monoclinic Fe5Pt6Zn (space group C2/m); r2SCAN; formation energy: -0.4 eV atom⁻¹
RbBiO3 (space group R-3); r2SCAN; formation energy: -1.3 eV atom⁻¹
CuAu3Ga (space group P-1); r2SCAN; formation energy: -0.1 eV atom⁻¹
monoclinic Ba2LaPaO6 (space group P21/c); r2SCAN; formation energy: -3.6 eV atom⁻¹
τ-Co23B6; r2SCAN; formation energy: -0.1 eV atom⁻¹
monoclinic Na2Yb2B2TeO10 (space group P21/c); r2SCAN; formation energy: -2.5 eV atom⁻¹
monoclinic Zr2W4Al3C3 (space group C2/c); r2SCAN; formation energy: -0.4 eV atom⁻¹
KMnPO4·H2O (space group Pmn21); r²SCAN+U; formation energy: -2.1 eV atom⁻¹
triclinic C28H16Cu2F8N2O10 (space group P-1); r²SCAN+rVV10; formation energy: -0.6 eV atom⁻¹
rhombohedral Sc4CoNi2 (space group R-3m); r2SCAN; formation energy: -0.3 eV atom⁻¹
monoclinic Na2Si3P3 (space group C2/m); r2SCAN; formation energy: -0.4 eV atom⁻¹
monoclinic GeNb2Se6 (space group C2/m); r²SCAN+rVV10; formation energy: -0.7 eV atom⁻¹